Simulation summary

Calculations on an O atom (of a hydroxyl; neighbours In at 2.15 Å (which has 6 O), In at 2.19 Å (6 O), In at 2.48 Å (6 O); H at 0.964 Å; 0.96 Å from the defect) at interstitial H (charge +1; as a hydroxyl; nearest metals In at 2.6 Å, Zn at 2.7 Å, In at 2.8 Å, Ga at 3.0 Å and In at 3.1 Å) in InGaZnO4 (amorphous, low density, 5.53 g/cm³) with r2SCAN with half a core hole (remark: such values missed their lab check; a learned potential made the glass) yield an O K-edge NEXAFS onset shift referenced to the same atom without the defect of 2.45 eV and a ΔE_centroid (O K-edge XAS, relative to the same atom without the defect) of 1.77 eV. With r2SCAN+rVV10, we obtain for a ruthenium dopant on a germanium site in ordered GeSe0.75S0.25 [P-1, #2] (ordered alloy, Wyckoff 2i, site coordination 1 S + 2 Se, d_avg = 2.53 Å) (remark: this charge state isn't settled) a Bader charge of the Ru atom in charge state -2 of 0.08 e. With r²SCAN, we obtain for an In atom (bonded to 5 O; 3.82 Å from the defect) at an O vacancy (charge 0; the missing O was bonded to 4 In; nearest metals In at 1.7 Å, In at 2.2 Å, In at 2.4 Å, In at 2.8 Å and In at 3.3 Å) in amorphous indium gallium oxide with an atomic In:Ga ratio of 3:1 (remark: such values missed their lab check, which had only other elements; a learned potential made the glass; it may ionize in a larger cell) a ¹¹⁵In quadrupolar coupling constant C_Q of 366 MHz and an EFG tensor asymmetry of 0.15. With r2SCAN molecular dynamics, we obtain for the recoil ejection of HfCl from the surface of initially bare amorphous HfO2, with O replaced by 2 Cl at 2.5 per nm² (one trajectory at a recoil energy of 19.79 eV, collective outward-normal kick to HfCl including bridging ligands, 3 Hf-O, 3 Hf-Cl and 1 Cl-Hf surface bonds, Hf 3.63 Å below the highest atom, 1.19 nm² cell, 0 K, departing species defined as the kicked atoms and any ligands hanging on them, excluding any that split off) (remark: may be off, as the trajectory didn't conserve energy well; a learned potential made the glass) a restoring force on the departing fragment at 410.27 fs of -3.59 eV/Å, a restoring force on the departing fragment at 452.27 fs of 2.54 eV/Å and a restoring force on the departing fragment at 506.12 fs of 0.76 eV/Å. With harmonic transition-state theory on rev-vdW-DF2, we obtain for the reaction Mo((CH3)3CN)2Cl2* → Mo(CH3C(CH2)(CH3)N)((CH3)3CN)Cl2* + H* on Mo(110) precovered with 11.4 O per nm² (1.75 nm² cell) (remark: this method missed its lab check on clean surfaces' barriers; the layer rearranges into a higher form than its reference, and a lower one may exist; it may split as it lands; the layer has a lower arrangement that the search missed; the barrier may be too high, as the path starts above the reactants' lowest state; may be too fast, as any rise to the separated fragments isn't counted) a log10 of the forward rate constant in s⁻¹ at 200 °C of -2.0, a log10 of the forward rate constant in s⁻¹ at 300 °C of 0.7 and a log10 of the forward rate constant in s⁻¹ at 400 °C of 2.7. With harmonic transition-state theory on optB88-vdW//rev-vdW-DF2, we obtain for cleavage of fluorine from surface-bound AlCl2F, with AlCl2 and F both staying adsorbed, on Ni2Al3(10-11) terminated by aluminum (remark: the same calculation in rev-vdW-DF2 missed its lab check on barriers) a log10 of the forward rate constant in s⁻¹ at 200 °C of 6.9, a log10 of the forward rate constant in s⁻¹ at 300 °C of 8.0, a log10 of the forward rate constant in s⁻¹ at 400 °C of 8.8, a log10 of the reverse rate constant in s⁻¹ at 300 °C, per site at unit coverages of 10.5 and a log10 of the reactive sticking coefficient at 300 °C of 0.0. With transition-state theory on r2SCAN+rVV10, we obtain for one Cl2 molecule in non-crystalline GeS2 (at one cell's bottleneck, in a ring of 9 Ge and 9 S atoms, centred 2.16 Å from the nearest atom of the undisturbed glass, closest contact Cl to S 3.08 Å) (remark: not checked against measurements; a learned potential made the glass; may hold only below about 10^3 Pa; for the intact gas, which may also react with the glass; one of the path's saddles is unconfirmed, so the barrier may be too low; uncertain by an order of magnitude or more; a real film may be far more permeable) a log10 P at 25 °C for that cell (dilute-gas permeability P in mol/(m·s·Pa)) of -19.9. With PBE0-D3(BJ)/SMD//B3LYP-D4 with no outer waters and a literature proton hydration energy, we obtain for the aqueous [Ru(C6H5O7)(H2O)3]⁰/⁻ redox couple (ligand, in any protonation state: citrate) (remark: the same calculation in ωB97M-V/SMD missed its lab check; the method's mean absolute error on like measurements is 0.38 V) a standard reduction potential vs. SHE of -0.36 V. With HSE06 on r2SCAN geometries, we obtain for an O atom (bonded to 4 Ga; to 3 Ga without the defect; 2.53 Å from the defect) at an O vacancy with one H 2.4 Å away (charge -1; as H on metal; the missing O was bonded to 3 Ga; the metals nearest to the vacant site are Ga at 1.5 Å, Ga at 1.7 Å, Ga at 2.1 Å, Ga at 3.1 Å and Zn at 3.4 Å) in amorphous gallium zinc oxide with an atomic Ga:Zn ratio of 5:1 (remark: such values missed their lab check; a learned potential made the glass; metals trap two of the electrons) a nuclear quadrupole coupling constant C_Q of ¹⁷O of 1.70 MHz. Calculations on an O atom (bonded to 3 Ga at 1.85 to 1.87 Å) in amorphous In-Ga oxide (In:Ga = 1:5) (defect-free, quenched sample 5) with r2SCAN with semicore states (remark: such values missed their lab check; a learned potential made the glass) yield a nuclear quadrupole coupling constant C_Q of ¹⁷O of 6.00 MHz. Calculations on Ta(CH3)3Cl2* on Si-terminated TaSi2(10-12) precovered by CH3* at 6.5 nm⁻² (1.53 nm² surface supercell) with optB88-vdW//rev-vdW-DF2 (remark: the same calculation in rev-vdW-DF2 missed its lab check on clean surfaces; the surface itself rearranges) yield a binding energy to the surface (negative if bound) of -0.65 eV. With r2SCAN with half a core hole, we obtain for a hydroxyl's O at interstitial H (charge +1) in amorphous In2O3 (a-In2O3) (remark: such values missed their lab check; a learned potential made the glass; some sites aren't minima in HSE06; some sites include a lasting rearrangement of the glass) an O K-edge XANES onset energy shift with respect to the same atom in the defect-free host, 29-site average of 2.25 eV, a change in onset energy of an atom's O K-edge absorption on introducing the defect, lowest of 29 sites of 1.48 eV, a maximum signed shift among 29 sites of the O K-edge NEXAFS onset from that of the same atom in the defect-free cell of 2.85 eV, a 1σ spread in the O K-edge onset shift across 29 sites of 0.34 eV, a ΔE_onset(O K-edge), defect minus pristine at the same atom, mean of 6 sites bonded to 2 In of 2.03 eV and a ΔE_onset(O K-edge), defect minus pristine at the same atom, mean of 22 sites bonded to 3 In of 2.31 eV. With ωB97M-V/SMD//B3LYP-D4, we obtain for the intermediate in the aqueous oxidation of the Zn-Se bond of Zn(OH)(H2O)2-SeH (a cluster model of ZnSe) by Br2 (3 further explicit waters, etchant at 1 mol/L, multistep oxidation; at this point: with the bond whole and no new group other than water on the metal) a Zn–Se(leaving group) Wiberg bond index of 0.27, an IAO partial charge of the central Zn of 1.50 e and an IAO atomic charge on the departing Se atom of -0.06 e. Calculations on the reaction HCl* → Cl* + H* on Si-terminated IrSi(011) (axes b < a < c) precovered with 5.1 OH per nm² (1.57 nm² surface supercell) with harmonic transition-state theory on optB88-vdW//rev-vdW-DF2 (remark: the same calculation in rev-vdW-DF2 missed its lab check on clean surfaces' barriers) yield a log10 of the forward rate constant in s⁻¹ at 200 °C of 11.6, a log10 of the forward rate constant in s⁻¹ at 300 °C of 11.7, a log10 of the forward rate constant in s⁻¹ at 400 °C of 11.8 and a log10 of the reverse rate constant in s⁻¹ at 300 °C, per site at unit coverages of 6.8. Calculations on the Si–Si bond-breaking reaction between OH⁻ and SiF3-Si(SiH3)2GeH3, a cluster model for SiGe, in water (plus 3 explicit H2O, etchant conc. 1 M, proceeding associatively on a path other than the lowest found) with ωB97M-V/SMD//B3LYP-D4 (remark: this method missed its lab check; rough, as a constrained structure stands in for a saddle) yield a Gibbs free energy barrier at 25 °C (largest rise from the reactants or any preceding minimum) of 46.5 kJ mol⁻¹. Calculations on the F-43m AlAs host with germanium incorporated at 1.56% of the arsenic lattice positions (3.4×10²⁰ cm⁻³) (regularly spaced neutral dopants, constrained to the pristine r2SCAN cell, no SO coupling) with TASK on r2SCAN geometries (remark: not checked against measurements; its carriers are neither clearly free nor bound; the valence band edge is ill-defined) yield a shift of the lowest minority-spin VBM-derived level upon doping of -0.164 eV, a spectral weight of the lowest-lying minority-spin level derived from the valence-band edge of 40 %, a ΔE on doping, 2nd-lowest split VBM level (minority spin) of 0.196 eV and a share of the valence-band-edge spectral weight in its second-lowest split component (minority spin) of 59 %. With optB88-vdW//rev-vdW-DF2, we obtain for HF adsorbed on Ru/Si-terminated CsCl-type RuSi(110) precovered with 12.3 F per nm² (0.97 nm² cell) (remark: the same calculation in rev-vdW-DF2 missed its lab check on clean surfaces; the surface itself rearranges; the layer rearranges into a lower form than its reference; the layer has a lower arrangement that the search missed; may include a further rebuilding of the surface) a binding energy to the surface (negative if bound) of -0.28 eV and a change in adsorption energy relative to the clean surface (positive = weaker binding) of -0.08 eV. Calculations on chlorine displaced off-center from the aluminum lattice site in Al<sub>6</sub>Re [Cmcm] (the 8f Al site) with PBEsol (remark: not checked against measurements; a lower pair with a displaced host atom isn't counted; only metastable, as the same atoms are lower as a pair) yield a defect formation energy relative to the lowest-energy Cl site at the Al-rich limit where a native defect becomes spontaneous of 1.16 eV, a defect formation energy relative to the lowest-energy Cl site at the Re-rich limit where a native defect becomes spontaneous of 0.02 eV and a defect formation energy relative to the lowest-energy Cl site, with chemical potentials halfway between their extremes of 0.24 eV. With rev-vdW-DF2, we obtain for Al(CH3CH(CH2)CH3)2(MeCp) adsorbed on Al-terminated D023-ZrAl3(110) a zero-point energy change on adsorption (ΔZPE) of -0.02 eV, a net Bader charge of the adsorbate of -0.71 e, a work function change upon adsorption at one adsorbate per 2.45 nm² of -0.35 eV and a largest harmonic frequency of the adsorbed species of 3134 cm-1. With r2SCAN+rVV10, we obtain for a shorted capacitor of polar (Pca21) Hf0.5Zr0.5O2 (111) between Rh(111) electrodes (6 cation planes thick, ordered alloy, fcc Rh strained to fit the film, abrupt single-domain model, polarization counted from cubic fluorite, with 1/2 O added and 1/2 H added for each outermost cation at its top interface, polarized away from the top interface, planes counted from the interface that the polarization points away from) (remark: not checked against measurements) a DOS at the Fermi level in cation layer 1 of 0.018 per eV per cation, a DOS at the Fermi level in cation layer 2 of 0.00095 per eV per cation, a DOS at the Fermi level in cation layer 3 of 5.8e-05 per eV per cation, a DOS at the Fermi level in cation layer 4 of 0.00019 per eV per cation, a DOS at the Fermi level in cation layer 5 of 0.0041 per eV per cation and a DOS at the Fermi level in cation layer 6 of 0.071 per eV per cation. With RPBE//r2SCAN+rVV10, we obtain for the reaction AsH3(g) + CH3* → AsH2* + CH4(g) (exchange with a surface group; the molecule's H atom bonds to the surface group's C atom, and the rest of the molecule stays on the surface) at a surface Ga atom at the trench's edge on otherwise pristine GaAs(001)-(2×4)β2 (H adsorbed on a neighbouring As atom, 2.55 nm² slab cell) (remark: not checked against measurements) an activation barrier relative to the adsorbed state of 1.24 eV and a maximum uphill energy along the full pathway through desorption, from any state to any later one of 1.28 eV. With r²SCAN, we obtain for Bi diffusion along the coincidence interface of Cu(111) with Ru(0001) (matched at 13:12 surface cells, rotated by 16.1°, Ru strained by -2.7% and -2.7%) (remark: this method missed its lab check; an idealized interface) an energy change on segregation from the lowest-energy site in bulk Cu (negative if energetically favourable) of -0.49 eV. Calculations on the reaction Hf(NH2)CpCl3* + H* → Hf(NH2)CpCl2* + HCl* on Hf/N-terminated HfN(100) with RPBE//rev-vdW-DF2 (remark: a reactant or product has no intact minimum) yield an activation barrier with respect to the separately adsorbed reactants of 3.80 eV. With HSE06, we obtain for the oxygen self-interstitial next to an yttrium dopant on an aluminum site in sapphire (alumina) (charge +1, spin 1/2, about C1 symmetry, nucleus: Al with 6 O at 1.79 to 2.09 Å, 2.71 Å from the atom with the most spin) (remark: the isotropic part lacks core polarization) an aluminum-27 A-tensor principal value closest to zero of -0.45 MHz, a principal ²⁷Al hyperfine coupling of second-largest magnitude of -0.70 MHz and a largest-magnitude principal component of A(²⁷Al) of 3.49 MHz. With HSE06-D3(BJ)//r2SCAN+rVV10, we obtain for the reaction Sn(acnac)* + F* + Hacnac(g) → Sn(acnac)2* + HF(g) (acnac = 4-iminopent-2-en-2-olate) at a top Sn atom (originally bonded to 5 O and 1 F) on surface-fluorinated rutile-type SnO2(110) with an areal F density of 9.3 nm⁻² (surface unit cell of 1.29 nm²) (remark: not checked against measurements; a state may be metastable; crowded by its periodic images; sensitive to the slab's thickness) a reaction energy ΔE for taking up the ligand of 0.78 eV. Calculations on an O atom (bonded to 2 In and 2 Zn; 3.65 Å from the defect) at an O vacancy with one H 3.8 Å away (charge -1; as H on metal; the missing O was bonded to 1 Ga and 2 Zn; the metals nearest to the vacant site are In at 1.6 Å, In at 1.8 Å, Zn at 1.9 Å, Zn at 3.5 Å and In at 3.6 Å) in amorphous In-Ga-Zn oxide (In:Ga:Zn = 5:1:3) with LAK on r2SCAN geometries (remark: such values missed their lab check; a learned potential made the glass; it may ionize in a larger cell; metals trap two of the electrons, and in HSE06 such forms are almost never as stable as charge +1) yield a nuclear quadrupole coupling constant C_Q of ¹⁷O of 0.73 MHz. Calculations on an O atom (bonded to 1 In and 2 Ga; 2.96 Å from the defect) at an O vacancy holding one H (charge +1; as H on metal; the missing O was bonded to 1 In and 2 Ga; nearest metals Ga at 1.7 Å, In at 2.7 Å, Ga at 2.9 Å, Ga at 3.0 Å and Zn at 3.1 Å) in amorphous indium gallium zinc oxide with an atomic ratio of In:Ga:Zn = 1:2:1 with LAK on r2SCAN geometries (remark: such values missed their lab check; a learned potential made the glass) yield a nuclear quadrupole coupling constant C_Q of ¹⁷O of 5.39 MHz. Calculations on the TS of the protolysis BF(CH3)2(g) + HF(g) → BF2CH3(g) + CH4(g) (reaction path with 2S+1 = 1) with ωB97X-D3(BJ) yield a d(B–C) of the breaking bond of 1.75 Å, a Mayer bond order for the B-C bond being cleaved of 0.80, a d(H–F) of the breaking bond of 1.15 Å, a Mayer bond order for the H-F bond being cleaved of 0.46, an interatomic distance R(B-F) of the incipient bond of 1.67 Å and a Mayer bond index for the forming B-F bond of 0.55. With HSE06 ΔSCF, we obtain for an O atom (bonded to 4 La at 2.30 to 3.02 Å; 2.8 Å from the defect's centre; 3.0 Å into the amorphous La2O3 from the interface) at an O vacancy (charge 0; 3.5 Å into the amorphous La2O3 from the interface) in a stack of amorphous La2O3/amorphous HfO2 heterostructure (remark: atoms' shifts narrowly missed their lab check; one small model of the interface; includes a wider rearrangement of the stack; atoms move off their sites; the atoms were relaxed in a higher electronic state) an O 1s core-level shift (CLS) referenced to the same atom in the defect-free cell of -0.32 eV. With RPBE on rescaled r2SCAN geometries, we obtain for cleavage fracture on (110) planes in hafnium disilicide [Cmcm, #63] (C49 structure, axes c < a < b, cut between atomic planes 0.70 Å apart, with Si outermost on both sides, reconstructed in a cell of 3.64 × 15.05 Å) (remark: not checked against measurements; may be of another magnetic state; may depend on the slab's thickness; the slab may have begun to change phase, so it may depend on the thickness) a relaxed cleavage energy (sum over both faces, most stable structure found in r2SCAN) of 3.09 J/m^2. With PBEsol on HSE06 geometries, we obtain for Li on Ga's site next to P on N's site in wurtzite GaN [P63mc] (charge -1, spin 1/2, about C3v symmetry, nucleus: Ga with 4 N at 1.94 to 1.95 Å, 4.72 Å from the atom with the most spin, mean of 6 alike) (remark: the isotropic part lacks core polarization) a ⁶⁹Ga isotropic hyperfine coupling of -3.42 MHz and a ⁶⁹Ga anisotropic hyperfine parameter b (A∥ = a + 2b) of 0.73 MHz. With DD-PBE0 on HSE06 geometries, we obtain for a hafnium dopant on an aluminum site next to a hafnium dopant on an aluminum site in wurtzite aluminum nitride [P63mc, #186] (charge -1, spin 1/2, about Cs symmetry, nucleus: N with 2 Al at 1.77 to 1.83 Å and 2 Hf at 2.09 Å, 2.09 Å from the atom with the most spin) (remark: the sign means little, as η is near 1) a quadrupolar coupling constant C_Q for nitrogen-14 of -0.77 MHz.